Simulation summary

revPBE run on PbZn5S6 [P3m1] finished: CBM effective mass = 1.00 mₑ
GGA-PBEsol run on Zn4S2SeTe [P1, no. 1], P1 configuration, 58% heteroatomic pairs finished: CBM effective mass = 0.11 mₑ
SCAN run on TaVO5 [P21/m], +4.5% shear strain between [100] and [010] (remark: doubtful) finished: CBM effective mass = 3.91 mₑ
GGA-PBEsol run on Mg5S3Se2 [R3m, no. 160] finished: CBM effective mass = 0.23 mₑ
GGA-PBE run on ScInN2 [R-3m, no. 166], +3% strain along [0001], no Poisson relaxation finished: CBM effective mass = 0.20 mₑ
PBE+D3(BJ) run on Ga4Te3Se [P3m1, no. 156] (remark: doubtful: the gap is so narrow that the bands may be inverted) finished: CBM effective mass = 0.26 mₑ
GGA-PBEsol run on BiScO3 [P3m1] finished: CBM effective mass = 0.33 mₑ
mBJ run on In2GaYN4 [I-4, no. 82] finished: CBM effective mass = 0.30 mₑ